DFT results

r2SCAN run on non-crystalline InGaZnO4 formed by cooling at 3 kelvin per picosecond, Ga atom (bonded to 5 O; to 4 O without the defect; 2.34 Å from the defect) at interstitial H (charge +1; as a hydroxyl; nearest metals Ga at 2.3 Å, Ga at 2.4 Å, In at 2.6 Å, Ga at 3.0 Å and Ga at 3.0 Å) (remark: not checked against measurements; a learned potential made the glass; without the cell's charged background, about 0.2 eV higher per unit of positive charge; with the core hole its sign may differ) finished: Ga 1s binding energy shift without final-state effects, relative to the Ga average in the defect-free film = 0.33 eV, change in the atom's initial-state Ga 1s binding energy on introducing the defect = 0.38 eV
DD-r2SCAN run on monoclinic hafnium dioxide, C_i center, N↑ − N↓ equivalent to 1 μB at q = -1 and 0 μB at q = -2, higher-lying local minimum at q = -1 (remark: one charge is never the lowest (negative U); the host also self-traps holes; such barriers missed their lab check, and real ones can be far lower) finished: Marcus barrier for hole capture in charge state -2 = 1.55 eV
r2SCAN + one-dimensional multiphonon theory with HSE06 coupling run on beta-gallia [C2/m], Mn_Ga center, 6-fold O-coordinated Ga site, mean distance 2.00 Å, total magnetic moment 4 μB for q = 0 and 5 μB for q = -1 (remark: from an extrapolated curve; depends on where the coupling is taken; such values missed their lab check badly, and real capture can be far faster) finished: σn(T = 300 K) for direct multiphonon capture of an electron at a defect of charge 0 = 1.6e-19 cm²
PBEsol + defect scattering theory run on CuAl2 [I4/mcm], Nb on Al's site (remark: not checked against measurements) finished: orientationally averaged specific residual resistivity (dilute limit) = 15.4 μΩ cm per at.%
r2SCAN run on Si vacancy near the interface of SiO2 on Si(001) under 1.5% biaxial tension, Δz = 7.6 Å into Si from interface 1, site with coordination 4 (all Si) (remark: one site in one model; the same calculation in HSE06 missed its lab check) finished: spacing of the (q/q−1) and (q+1/q) charge transition levels, U_eff = ε(q/q−1) − ε(q+1/q), at q = +1 = 0.47 eV, spacing of the (q/q−1) and (q+1/q) charge transition levels, U_eff = ε(q/q−1) − ε(q+1/q), at q = 0 = 0.32 eV
PBE0-D3(BJ) run on gas-phase reaction Ir(iPr-amd)3 + H2O → Ir(OH)(iPr-amd)2 + HiPr-amd, iPr-amd: N,N'-diisopropylacetamidinato (remark: not checked against measurements) finished: reaction enthalpy at 298 K = 119.5 kJ/mol, ΔS of reaction at T = 298 K and p = 1 bar = 86 J/(mol K)
harmonic transition-state theory on r2SCAN+rVV10//rev-vdW-DF2 run on H loss from CH3N* to give CH2N* and H* on the N-terminated (10-11) facet of epsilon-TaN (remark: the same calculation in rev-vdW-DF2 missed its lab check on barriers) finished: 200 °C forward rate constant, log10(k/s⁻¹) = 4.6, 300 °C forward rate constant, log10(k/s⁻¹) = 6.0, 400 °C forward rate constant, log10(k/s⁻¹) = 7.0, base-10 logarithm of the per-site reverse rate constant in s⁻¹ at 300 °C and unit coverages = 0.5
harmonic transition-state theory on RPBE//rev-vdW-DF2 run on the reaction Al(CH3)2Br* → Al(CH3)2* + Br* on W(110) (remark: no saddle was found on the path; a reactant or product has no intact minimum) finished: base-10 logarithm of the per-site reverse rate constant in s⁻¹ at 300 °C and unit coverages = 10.7
r2SCAN-D4//ωB97X-D3(BJ) run on the gas-phase dissociative electron attachment e⁻ + CFI3 → CFI2 + I⁻ (remark: not checked against measurements) finished: Eth (thermochemical, 0 K) = -1.39 eV
ωB97M-V/SMD//B3LYP-D4 run on third transition state in the aqueous cleavage of the Ge-O bond of GeF3-OGe(OH)3 (a cluster model of GeO2) by H2O2 (keeping its O-O bond), 3 further explicit waters, etchant at 1 mol/L, associative path; at this point: Ge-O forms finished: Ge-O WBO (bond to leaving group) = 0.68, IAO partial charge of the central Ge = 1.84 e, leaving O atom charge (IAO) = -0.93 e, WBI of the forming Ge–O bond = 0.08
ωB97M-V//ωB97X-D3(BJ) run on gas-phase dissociative ionization e⁻ + TiEtCl3 → TiCl3 + C2H5⁺ + 2 e⁻ (remark: not checked against measurements; unsure, as CCSD(T) disagrees) finished: Eth (thermochemical, 0 K) = 9.98 eV
PBE0-D3(BJ)//ωB97X-D3(BJ) run on reactant complex of the gas-phase reaction MoOF4 + cyclo[NHSiH2NHSiH2] → Mo(cyclo[NSiH2NHSiH2])(OH)F4, singlet; second reactant: a molecular model of a silazane ring of two Si; surface modeled: silicon nitride (remark: not checked against measurements; a structure keeps a stray imaginary mode) finished: H_rel (298 K, separated reactants as zero) = -38.5 kJ/mol
LAK on r2SCAN geometries run on a-In–Ga–Zn–O with cation ratio In:Ga:Zn = 2:1:3, O atom (bonded to 4 In; 3.50 Å from the defect) at interstitial H (charge -1; as a hydroxyl; nearest metals Zn at 2.4 Å, Ga at 2.5 Å, In at 2.7 Å, In at 2.7 Å and In at 2.7 Å) (remark: such values missed their lab check; a learned potential made the glass; metals trap two of the electrons, and in HSE06 such forms are almost never as stable as charge +1; includes a lasting rearrangement of the glass) finished: ¹⁷O quadrupolar coupling constant C_Q = 2.49 MHz
rev-vdW-DF2 run on 5-layer stack of WSe2 in AbA BcB CaC BcB CbC stacking, site letters run upward through the stack, cations lowercase and anions uppercase (remark: not checked against measurements) finished: site-averaged electrostatic potential difference φ_2 − φ_1 (layers indexed bottom to top) = -42.6 mV, site-averaged electrostatic potential difference φ_3 − φ_2 (layers indexed bottom to top) = -51.4 mV, site-averaged electrostatic potential difference φ_4 − φ_3 (layers indexed bottom to top) = 50.4 mV, site-averaged electrostatic potential difference φ_5 − φ_4 (layers indexed bottom to top) = -9.2 mV
transition-state theory on rev-vdW-DF2//r2SCAN+rVV10 run on wz-CoO(0001) with 5.7 bridging OH nm⁻², as a model of the native oxide on cobalt, reaction O-H* + HfCp(OMe)3 → O-Hf(C5H5)(OMe)2* + MeOH (HfCp(OMe)3 = (cyclopentadienyl)trimethoxohafnium), lateral cell area 1.40 nm², under 10 Pa of gas (remark: this method missed its lab check on sticking probabilities; includes a rearrangement of the surface; this method nearly closes the oxide's gap) finished: log10 of net reaction events per site per second at 150 °C, disregarding competing reactions = 4.1, log10 of net reaction events per site per second at 250 °C, disregarding competing reactions = 4.1, log10 of net reaction events per site per second at 350 °C, disregarding competing reactions = 4.1, log10 of net reaction events per site per second at 450 °C, disregarding competing reactions = 3.9
rev-vdW-DF2 run on (0001) face of bare ruthenium, ordered monolayer of the alcohol C18H38O (R-OH → RO* + ½ H2, R = octadecyl), 4.54 molecules/nm², 2 per cell finished: number of gauche defects in the tails = 0 per cell, number of adsorbate–surface bonds averaged over the molecules = 2.5 per molecule, avg. bond length, adsorbate O to substrate Ru = 2.17 angstrom